DFT-PBEsol predicts that C2GeSi5 (space group P-42m) has a calculated energy gap of 0.00 eV. PET-OMat-S+D3(BJ) (machine-learned potential) gives a neutral vacancy on the nitrogen sublattice (site 3 of 4) in α-germanium nitride (28-atom cell, N-rich) a formation enthalpy of 2.71 eV. LAK predicts that an isolated sheet of S4SnZr has a calculated energy gap of 0.90 eV. PBE+D3 gives CsH2Rb (space group P4/mmm) an average volume per atom of 29.8 Å^3/atom. PBE0 gives Al3As2Sb (space group I-4m2) a calculated energy gap of 2.47 eV. DFT (LDA) gives Fe2NiSe3 (space group P2_1/m) (remark: doubtful: it includes the strain energy of another functional's geometry) an E_form of -0.19 eV per atom. DFT-PBE gives a neutral vacancy on the arsenic sublattice in As2NiO6 (space group P-31m) (27-atom cell) (remark: doubtful: the moment doesn't fit the electron count, so bands are partly filled on this k-mesh) a cell spin magnetic moment of 6.472 Bohr magnetons and a maximum site-projected spin moment of 1.231 Bohr magnetons. DFT-PBEsol gives the CdN2Si (11-20) surface (space group R3m) (6.3 Å film) a valence band maximum below the vacuum level of 5.32 eV.